First-principles data

Sc6Ga2N [Fm-3m] / DFT (PBEsol) / Poisson's ratio (Hill average) 0.220 / longitudinal speed of sound in a polycrystal 6.185 km/s / transverse speed of sound in a polycrystal 3.704 km/s / elastic Debye temperature 463.7 K
TiCrSn2O8 [Immm] / DFT (PBEsol) / Poisson's ratio (Hill average) 0.302 / longitudinal speed of sound in a polycrystal 7.694 km/s / transverse speed of sound in a polycrystal 4.097 km/s / elastic Debye temperature 612.5 K
W3Ga [Pm-3n] / DFT (r2SCAN) / Poisson's ratio (Hill average) 0.275 / longitudinal speed of sound in a polycrystal 5.289 km/s / transverse speed of sound in a polycrystal 2.946 km/s / elastic Debye temperature 392.9 K
TaW2Ru [F-43m] / DFT (LDA) / Poisson's ratio (Hill average) 0.319 / longitudinal speed of sound in a polycrystal 5.188 km/s / transverse speed of sound in a polycrystal 2.678 km/s / elastic Debye temperature 360.1 K
Mg3GeN [Pm-3m] / DFT (PBEsol) / Poisson's ratio (Hill average) 0.279 / longitudinal speed of sound in a polycrystal 6.403 km/s / transverse speed of sound in a polycrystal 3.547 km/s / elastic Debye temperature 474.8 K
TaW2Mo [C2/m] / DFT (PBEsol) / Poisson's ratio (Hill average) 0.304 / longitudinal speed of sound in a polycrystal 5.222 km/s / transverse speed of sound in a polycrystal 2.773 km/s / elastic Debye temperature 366.3 K
Nb3Ni [Pm-3n] / hybrid DFT (HSE06) / Poisson's ratio (Hill average) 0.305 / longitudinal speed of sound in a polycrystal 6.010 km/s / transverse speed of sound in a polycrystal 3.181 km/s / elastic Debye temperature 418.9 K
Ta3Cu [Pm-3n] / DFT (r2SCAN) / Poisson's ratio (Hill average) 0.331 / longitudinal speed of sound in a polycrystal 4.431 km/s / transverse speed of sound in a polycrystal 2.225 km/s / elastic Debye temperature 291.2 K
Ba2GaSbO6 [Fm-3m] / HISS+SOC / Poisson's ratio (Hill average) 0.269 / longitudinal speed of sound in a polycrystal 6.463 km/s / transverse speed of sound in a polycrystal 3.633 km/s / elastic Debye temperature 514.7 K
Zr6CuIn [Pm-3] / HSE12 / Poisson's ratio (Hill average) 0.246 / longitudinal speed of sound in a polycrystal 4.911 km/s / transverse speed of sound in a polycrystal 2.850 km/s / elastic Debye temperature 339.3 K
Hf3TaAs [Pm-3m] / hybrid DFT (HSE06) / Poisson's ratio (Hill average) 0.290 / longitudinal speed of sound in a polycrystal 4.309 km/s / transverse speed of sound in a polycrystal 2.345 km/s / elastic Debye temperature 273.6 K
K2TiTeO6 [Fm-3m] / LDA+U / Poisson's ratio (Hill average) 0.217 / longitudinal speed of sound in a polycrystal 8.355 km/s / transverse speed of sound in a polycrystal 5.020 km/s / elastic Debye temperature 730.5 K
K2YO6I [Fm-3m] / rVV10 / Poisson's ratio (Hill average) 0.237 / longitudinal speed of sound in a polycrystal 6.938 km/s / transverse speed of sound in a polycrystal 4.075 km/s / elastic Debye temperature 552.8 K
La3CoSn [Pm-3m] / hybrid DFT (HSE06) / Poisson's ratio (Hill average) 0.273 / longitudinal speed of sound in a polycrystal 3.663 km/s / transverse speed of sound in a polycrystal 2.046 km/s / elastic Debye temperature 219.7 K
BeNbOsGa [F-43m] / DFT (PBEsol) / Poisson's ratio (Hill average) 0.420
CoNiAl2 [Cm] / DFT (PBEsol) / Poisson's ratio (Hill average) 0.275 / longitudinal speed of sound in a polycrystal 6.986 km/s / transverse speed of sound in a polycrystal 3.890 km/s / elastic Debye temperature 567.1 K
ordered Zr0.5Ti0.5Si [Amm2] / DFT (PBEsol) / Poisson's ratio (Hill average) 0.243 / longitudinal speed of sound in a polycrystal 7.384 km/s / transverse speed of sound in a polycrystal 4.301 km/s / elastic Debye temperature 563.9 K
NaCaCoH6 [F-43m] / DFT (LDA) / Poisson's ratio (Hill average) 0.219 / longitudinal speed of sound in a polycrystal 6.061 km/s / transverse speed of sound in a polycrystal 3.634 km/s / elastic Debye temperature 581.0 K
BeCu2Br4 [I-42m] / DFT (PBEsol) (remark: doubtful: two programs disagree under PBEsol) / Poisson's ratio (Hill average) 0.302 / longitudinal speed of sound in a polycrystal 3.175 km/s
SrPbF6 [Fm-3m] / DFT (PBEsol) / Poisson's ratio (Hill average) 0.338
Sn4BN3 [Pm-3m] / hybrid DFT (HSE06) / Poisson's ratio (Hill average) 0.250 / longitudinal speed of sound in a polycrystal 6.011 km/s / transverse speed of sound in a polycrystal 3.472 km/s / elastic Debye temperature 479.2 K
fcc lead / DFT (LDA) / Poisson's ratio (Hill average) 0.386 / longitudinal speed of sound in a polycrystal 2.418 km/s / transverse speed of sound in a polycrystal 1.042 km/s / elastic Debye temperature 114.1 K; vs measured: Poisson's ratio 0.44 (fcc, 298 K), longitudinal speed of sound 2050 m/s, transverse speed of sound 690 m/s (298 K, rolled), Debye temperature 86 K (average value)
SrMg2Si2 [I4/mmm] / DFT (PBEsol) / Poisson's ratio (Hill average) 0.223 / longitudinal speed of sound in a polycrystal 6.016 km/s / transverse speed of sound in a polycrystal 3.594 km/s / elastic Debye temperature 422.0 K
rubidium hexafluorozirconate [Fm-3m] / DFT (PBEsol) / Poisson's ratio (Hill average) 0.336 / longitudinal speed of sound in a polycrystal 2.441 km/s / transverse speed of sound in a polycrystal 1.213 km/s / elastic Debye temperature 151.9 K
LaInAl [P63/mmc] / DFT (PBEsol) / Poisson's ratio (Hill average) 0.211 / longitudinal speed of sound in a polycrystal 4.530 km/s / transverse speed of sound in a polycrystal 2.741 km/s / elastic Debye temperature 307.9 K
HfAuGa [F-43m] / hybrid DFT (HSE06) / Poisson's ratio (Hill average) 0.302 / longitudinal speed of sound in a polycrystal 4.220 km/s / transverse speed of sound in a polycrystal 2.249 km/s / elastic Debye temperature 275.6 K
VIrGe [F-43m] / DFT (LDA) / Poisson's ratio (Hill average) 0.354 / longitudinal speed of sound in a polycrystal 5.271 km/s / transverse speed of sound in a polycrystal 2.505 km/s / elastic Debye temperature 335.1 K
KTaO3 [Pm-3m] / DFT (PBEsol) / Poisson's ratio (Hill average) 0.239 / longitudinal speed of sound in a polycrystal 7.330 km/s / transverse speed of sound in a polycrystal 4.291 km/s / elastic Debye temperature 607.6 K; vs measured: Poisson's ratio 0.27, Debye temperature 594 K (cubic perovskite, from elastic constants, low-temperature limit)
NbCo2Cu [P4/mmm] / hybrid DFT (HSE06) / Poisson's ratio (Hill average) 0.293 / longitudinal speed of sound in a polycrystal 6.282 km/s / transverse speed of sound in a polycrystal 3.399 km/s / elastic Debye temperature 493.6 K
W2ZnS4 [Fd-3m] / DFT (PBEsol) / Poisson's ratio (Hill average) 0.400 / longitudinal speed of sound in a polycrystal 4.697 km/s / transverse speed of sound in a polycrystal 1.921 km/s / elastic Debye temperature 249.8 K
NaSrAs [F-43m] / DFT (PBEsol) / Poisson's ratio (Hill average) 0.266 / longitudinal speed of sound in a polycrystal 4.032 km/s / transverse speed of sound in a polycrystal 2.277 km/s / elastic Debye temperature 241.6 K
ordered ScGa0.5Al0.5 [Fm-3m] / DFT (PBEsol) / Poisson's ratio (Hill average) 0.301